Computed values

Crystal & Symmetry & System & Functional & Remark & Result \\
\hline
ordered In0.25Al0.75P & P-43m & Ba(In) center, ordered alloy & DFT-r2SCAN & this charge state isn't settled & Bader charge of the Ba atom in charge state +2 1.37 e \\
zinc-blende boron arsenide & - & Ba(B) center & DFT-r2SCAN & - & Bader charge of the Ba atom in charge state +1 1.07 e; Bader charge of the Ba atom in charge state 0 1.06 e; Bader charge of the Ba atom in charge state -1 1.05 e \\